First-principles data

tetragonal Sc$_3$Ir$_2$Ga (P4/mmm, #123) by HSE06 hybrid DFT → V/N 17.2 Å^3/atom
KZn2BO3Cl2 (R32), -0.75% biaxial strain parallel to (0001) by r2SCAN meta-GGA (remark: without LO-TO splitting) → maximum zone-center phonon frequency (no LO-TO splitting) 1281 1/cm
MnSF (P3m1) by r2SCAN+rVV10 (remark: not the ground state) → V/N 16.0 Å^3/atom
tetragonal ZrPd$_6$Sb (P4/mmm, #123) by PET-OMAD-S (machine-learned potential) → second-order elastic constant C$_{44}$ 79.64 GPa, polycrystalline Poisson's ratio ν (Hill average) 0.318, polycrystalline longitudinal sound velocity 4.711 km/s, polycrystalline transverse sound velocity 2.432 km/s, Debye temperature (elastic) 323.3 K